bare GaAs(110), etch step *Ga + *AsH2 + HBr(g) → *Ga-Br + AsH3(g) (HBr turning AsH2 into AsH3; once the site has reacted with 2 HBr), 1.35 nm² cell; r2SCAN+rVV10; length of the new Ga-Br bond in the product 2.36 Å
bare GaN(10-10), etch step *Ga + *NH2 + HBr(g) → *Ga-Br + NH3(g) (HBr turning NH2 into NH3; once the site has reacted with 2 HBr), 0.99 nm² cell; r2SCAN+rVV10; length of the new Ga-Br bond in the product 2.42 Å